Calculated properties

Within r²SCAN, a nitrogen dangling bond with three Ga neighbours plus an added F atom, near the interface of Si$_3$N$_4$ grown on the polar faces of Al$_{0.25}$Ga$_{0.75}$N (1.0 Å into the Al0.25Ga0.75N from interface 2, the N face, (000-1), of Al0.25Ga0.75N against Si3N4) (remark: one site in one model; the site was built around H, so may be tight; a lower structure may be missing; a nearby site is lower; a lower state of another sort isn't counted; not checked against measurements) is found to have a F passivation (binding) energy vs. interstitial F at 6.0 Å depth in Al$_{0.25}$Ga$_{0.75}$N, E$_F$ − E$_{VBM}$ = 0 in Al$_{0.25}$Ga$_{0.75}$N, positive if bound of 1.98 eV.